DFT results

At the PET-OMat-S (machine-learned potential) level, Sr5Mg (space group P-62m) shows an atomic volume of 48.4 A^3/atom. According to LDA, the (010) facet of Mg1 Se2 Te1 Zn2 (space group Cm) (6.2-Å-thick slab) has a VBM depth below vacuum of 5.84 eV. At the SCAN level, Al1 Cu1 Pt2 (space group P4/mmm) shows an electronic DOS in a window of about ±0.4 eV centered on the Fermi energy of 0.208 states/eV per atom. According to r2SCAN+rVV10, a Fe dopant on a Hf site in t-HfO2 (Fe doping level: 25%) has a calculated energy separation between the highest filled and lowest empty states of 0.668 eV.